According to PBE0-D3(BJ)/SMD//B3LYP-D4, Si–N bond cleavage in the silicon nitride cluster model Si(NH₂)₂(OH)-N(SiH₃)₂ by F⁻ with NH₄⁺ in aqueous solution (3 further explicit waters, etchant at 1 mol/L, its parts already together, associative path) (remark: this method missed its lab check) has a Gibbs energy of the third intermediate relative to the separated reactants (adduct, 25 °C) of -20.5 kJ/mol, a Gibbs energy of the fourth transition state relative to the separated reactants (2 H transfers, 25 °C) of 46.5 kJ/mol, a Gibbs energy of the fourth intermediate relative to the separated reactants (adduct, 25 °C) of 41.2 kJ/mol, a Gibbs energy of the fifth transition state relative to the separated reactants (Si-N breaks, 25 °C) of 42.5 kJ/mol and a Gibbs energy of the product complex relative to the separated reactants (25 °C) of -33.4 kJ/mol.
At the r²SCAN+rVV10 level, the reaction Si-H* + B(OiPr)3 → Si-B(OiPr)2* + iPrOH (ligand exchange on a hydrogen-ended surface) on hydrogen-passivated Si(100)-2×1 surface with one H bonded to each dimer Si atom (1.18 nm² cell) (remark: not checked against measurements) shows an adsorption energy before reaction (negative if bound) of -0.58 eV, a reaction energy (from the separated reactants to the separated products) of 1.06 eV, a reaction energy (from the separated reactants to the separated products, at the best site found) of 1.00 eV, a reaction energy (from the separated reactants to the adsorbed products, before desorption) of 0.81 eV and a desorption energy of the gaseous product of 0.25 eV.